{"formula": "reaction Ir(acac)(CO)2(g) + 3/2 O2(g) → Ir(s) + 7 CO(g) + 7/2 H2(g)", "case": "acac: acetylacetonate", "xc": "r²SCAN+rVV10//rev-vdW-DF2", "remark": "this method missed its lab check, putting depositions too far uphill", "reaction energy from total electronic energies [eV]": 3.04, "reaction free energy at 200 °C with each gas at 1 bar [eV]": -3.48, "reaction free energy at 300 °C with each gas at 1 bar [eV]": -4.62, "reaction free energy at 400 °C with each gas at 1 bar [eV]": -5.76}